Crystal  System  Method  Remark  log10 of the site-normalised net rate (s⁻¹) at 250 °C, parallel reactions not considered  log10 of the site-normalised net rate (s⁻¹) at 400 °C, parallel reactions not considered  log10 of the site-normalised net rate (s⁻¹) at 550 °C, parallel reactions not considered
clean a-HfO<sub>2</sub> surface  reaction MoO2Cl2 → MoO2Cl* + Cl* at a full inhibitor layer of aniline (bound by aniline → C6H6N* + H*; 1.7 per nm²), less one molecule per cell,, 1.19 nm² cell, gas at 10 Pa  transition-state theory on r2SCAN+rVV10  not checked against measurements; an upper limit; one patch of a glass that a learned potential made; the reference layer relaxed to a lower form; with estimated vibrations  4.2  4.2  3.8